Simulation summary

Compound  Symmetry  Case  Method  Remark  Computed band-gap energy [eV]
Ge3SSeTe  P3m1  (11-20) surface, 6.0 Å film  HSE06 hybrid DFT  doubtful: the cells may differ in a second way, such as a distortion that only some of them made, so their differences needn't come from the stated change  0.84
NbTaO₅  Pmc2₁  -  r2SCAN+rVV10  -  3.07
zinc sulfide (ZnS)  -  thin (101̄0)-oriented layer, about 13 Å thick, with Te for the outermost S  r2SCAN meta-GGA  -  1.16
InAlPAs  Pm  (010) surface, 10.2 Å film  DFT (PBE)  -  0.89